First-principles data

1. amorphous InGaZnO4 of low density (5.53 g/cm³), O atom (bonded to 1 Ga and 3 Zn; 3.94 Å from the defect) at an O vacancy holding one H (charge +1; as H on metal; the missing O was bonded to 1 In, 1 Ga and 1 Zn; nearest metals Ga at 1.7 Å, Zn at 2.0 Å, In at 2.3 Å, Ga at 2.8 Å and Ga at 3.3 Å): LAK on r2SCAN geometries (remark: such values missed their lab check; a learned potential made the glass; includes a lasting rearrangement of the glass) nuclear quadrupole coupling constant C_Q of ¹⁷O -3.98 MHz